Calculated properties

V2O5 (space group Cc) / r2SCAN / electrons per atom (filled shells, V 3d) 2.9 / band centre from the valence band top (filled shells, V 3d) -3.41 eV / electrons per atom (filled shells, O 2p) 4.7 / band centre from the valence band top (filled shells, O 2p) -2.37 eV
NiPd6Al (space group Cmmm) / r2SCAN / electrons per atom (filled shells, Ni 3d) 8.6 / band centre from the Fermi level (filled shells, Ni 3d) -2.32 eV / electrons per atom (filled shells, Pd 4d) 9.3 / band centre from the Fermi level (filled shells, Pd 4d) -2.73 eV / electrons per atom (filled shells, Al 3p) 2.0 / band centre from the Fermi level (filled shells, Al 3p) -3.83 eV